Simulation summary

hydroxylated α-cristobalite SiO2(101) (4.9 OH/nm², single silanols), etch step (*O)3Si(OCH3) + HCl(g) → (*O)2SiCl(OCH3) + *OH (HCl breaking the Si-O back bond), supercell cross-section 1.63 nm² by transition-state theory on RPBE//r2SCAN+rVV10 (remark: r2SCAN+rVV10 missed its lab check on barriers) => log₁₀[r(1 Torr, 25 °C)/s⁻¹] for reaction from the gas phase (r per free site) -26.3, log₁₀[r(1 Torr, 250 °C)/s⁻¹] for reaction from the gas phase (r per free site) -14.0, log₁₀[r(1 Torr, 600 °C)/s⁻¹] for reaction from the gas phase (r per free site) -7.4
Si(100)-(2×1), with one H on each dimer atom, etch step (*Si)2(*SiH)SiCl + H2O(g) → (*Si)2SiCl(OH) + *SiH2 (H2O breaking the Si-Si dimer bond), 1.18 nm² cell by transition-state theory on HSE06-D3(BJ)//r2SCAN+rVV10 with a ωB97M-V cluster correction (remark: r2SCAN+rVV10 missed its lab check on barriers) => log₁₀[r(1 Torr, 25 °C)/s⁻¹] for reaction from the gas phase (r per free site) -17.0, log₁₀[r(1 Torr, 250 °C)/s⁻¹] for reaction from the gas phase (r per free site) -8.7, log₁₀[r(1 Torr, 600 °C)/s⁻¹] for reaction from the gas phase (r per free site) -4.2, base-10 logarithm of the first-order rate constant in s⁻¹ for reaction of the adsorbed reactant at 25 °C -10.5, base-10 logarithm of the first-order rate constant in s⁻¹ for reaction of the adsorbed reactant at 250 °C -1.2